Simulation summary

RbBr2Cl (#160)
functional: HSE06
calculated band gap: 3.2 eV

ScCsO2 (#160)
functional: GW (G0W0@r2SCAN)
calculated band gap: 4.4 eV

Ti2LiN3 (#71)
functional: HSE06
calculated band gap: 1.0 eV

thallous hydroxide (#62)
functional: HSE06+D3
calculated band gap: 2.5 eV

thallous chloride (#63)
functional: G0W0 with spin-orbit coupling
calculated band gap: 3.7 eV
experiment: TlCl (Pm-3m): band gap 3.22 eV (indirect)

Ti2Zn3CdO8 (#5)
functional: HSE06
calculated band gap: 3.5 eV

Cu2MgCa2 (#71)
functional: BEEF-vdW
calculated band gap: 0.0 eV

PtNa2Te2 (#71)
functional: r2SCAN+rVV10
calculated band gap: 0.4 eV

SnBrF (#19)
functional: r2SCAN+rVV10
calculated band gap: 2.8 eV

Li24P8O31 (#8)
functional: HSE06
calculated band gap: 6.3 eV

Y3AsS2 (#71)
functional: PBEsol
calculated band gap: 0.0 eV

AsOBr (P21)
functional: evGW0
calculated band gap: 3.7 eV